DFT results

Task: estimate the r²SCAN result for an In atom (with a share of the trapped electrons; neighbours O at 2.10, 2.31 and 2.43 Å; nearest metal Zn at 2.64 Å; 2.85 Å from the defect) at interstitial H (charge -1; as a hydroxyl; nearest metals Ga at 2.3 Å, Ga at 2.5 Å, Zn at 2.8 Å, In at 2.9 Å and In at 3.0 Å) in glassy InGaZnO4 (remark: a learned potential made the glass; it may ionize in a larger cell; metals trap two of the electrons, and in HSE06 such forms are almost never as stable as charge +1; includes a lasting rearrangement of the glass).
Answer: excess s-electron population in the atomic sphere over that of the same atom in the absence of the defect 0.30